Simulation summary

formula & space group & functional & remark & result \\
\hline
NaRuF6 & R-3 & HSE & doubtful: it relaxed to a cell whose proportions differ from the given one's by over 8% & atomic volume 17 Å^3/atom \\
cesium hexafluoroaurate(V) & R-3m & LDA & doubtful: it includes the strain energy of another functional's geometry & formation energy -1.7 eV atom⁻¹ \\
CaHgF4 & P4/mmm & BLYP & without LO-TO splitting & ω_max(Γ) 382 cm-1 \\
SnPbSi2O8 & C2/m & GGA-PBEsol & doubtful & static dielectric constant 18 \\